DFT results

tetragonal CrPd8 (I4/mmm); MACE-MPA-0 (machine-learned potential); volume 15.3 Å³/atom
trigonal In6N2P3As (P3m1), germanium substitutional on phosphorus (site 1 of 3), 1 in every 9 substituted; HSE; calculated gap between filled and empty levels 0.000 eV
trigonal Mg3Y3Cu2Zn (P31m), nickel substitutional on copper, 1 in every 6 substituted; HSE; density of states within about 0.4 eV of the Fermi level 0.592 states/eV per atom
trigonal Co3PtPd2 (P3m1), zinc substitutional on palladium (site 1 of 2), with 25% zinc; LDA (VWN); density of states within about 0.4 eV of the Fermi level 1.100 states/eV per atom; spin polarisation near the Fermi level -57.41 %; net spin moment of the cell 11.53 μB; largest spin moment on one atom 1.922 μB
FeCr2S4 (C2/m), (001) surface, 10.2 Å film; HSEsol; calculated band gap 0.00 eV
cubic Ra2CuPoO6 (Fm-3m), neutral vacant oxygen site, periodic cell with 40 atoms; r²SCAN; largest shift of a host atom 0.231 Å
K4InBr5 (I4/m), S substituting for Br (next to 2 In and 4 K), 1 in 20; mBEEF; net spin moment of the cell 1 μB; largest spin moment on one atom 0.188 μB
Sc6As5Se (C2/m); PET-MAD-S 1.6 (machine-learned potential); shear modulus (Hill average) 59.43 GPa; Young's modulus (Hill average) 144.6 GPa; Poisson's ratio (Hill average) 0.217; longitudinal speed of sound in a polycrystal 5.809 km/s; transverse speed of sound in a polycrystal 3.493 km/s; elastic Debye temperature 419.9 K